ruthenium palladium germanide RuPd₃Ge₄ [#6] by SevenNet-l3i5 (machine-learned potential) → bulk modulus B_0 118 GPa
palladium germanide Pd₂Ge₃ [#194] by PBEsol → bulk modulus B_0 121 GPa
CuAgPO₃ [#7] by r2SCAN → bulk modulus B_0 33 GPa
LiC₂O₂ [#12] by MACE-MPA-0 (machine-learned potential) → bulk modulus B_0 47 GPa
Ca2N2S [C2/c] by SevenNet-0 (machine-learned potential) (remark: doubtful) → bulk modulus B_0 71 GPa
intermetallic PdAu₅Zn₄ [#65], on the lattice of PdAu5Cu4 by r2SCAN → bulk modulus B_0 189 GPa
intermetallic Pd₂CuIn [#123] by PBEsol → bulk modulus B_0 162 GPa
Al₂PSb [#156] by PBEsol → bulk modulus B_0 66 GPa